Simulation summary

| Compound | Symmetry | Case | Method | Mean atomic volume [Å³ per atom] |
|---|---|---|---|---|
| La2ScAlO6 | P4/mmm | at 7.5 GPa | PET-MAD-S 1.6 (machine-learned potential) | 12 |